Calculated properties

* tetragonal Sc₃Rh₂Ag intermetallic [P4/mmm, #123]: GGA-PBEsol volume 17.3 Å³ per atom
* orthorhombic lithium indium telluride (LiInTe₂) [Pnnm, #58]: GGA-PBEsol (remark: doubtful: the gap is so narrow that the bands may be inverted) direction-averaged hole mass m_h (harmonic mean) 0.399 m0
* tetragonal lead diselenide (PbSe₂) [I4/mcm, #140], As_Se defect, sublattice concentration 1/16: r²SCAN+rVV10 (remark: doubtful) energy of substitution 0.88 eV
* monoclinic Ba₆S₅Te [C2/m, #12], V_Ba⁰ defect (site 2 of 2), cell size N_atoms = 36: r²SCAN+D3(BJ) net magnetic moment of the simulation cell (spin only) 1.912 Bohr magnetons, largest single-site spin moment (m_max) 0.556 Bohr magnetons
* monoclinic copper germanate (CuGeO₃) [C2/m, #12]: r²SCAN+D3(BJ) (remark: not the ground state) CBM effective mass 1.74 m0
* rhombohedral indium telluride (In₃Te₄) [R3̄m, #166]: r²SCAN+rVV10 unit-cell edge length a 4.286 Å, length of lattice vector c 40.82 Å; vs observed: a = 4.27, c = 40.9 Å (hR7)
* vacancy-ordered double perovskite rubidium hexachlorozirconate [Fm3̄m, #225], V_Zr⁰ defect, cell size N_atoms = 36: WC net magnetic moment of the simulation cell (spin only) 4 Bohr magnetons, largest single-site spin moment (m_max) 0.604 Bohr magnetons
* monoclinic potassium neodymium tungstate (KNdW₂O₈) [C2/m, #12]: HSE (remark: doubtful) calculated maximum gap around the Fermi energy 5.145 eV, calculated electronic gap between occupied and empty levels 5.145 eV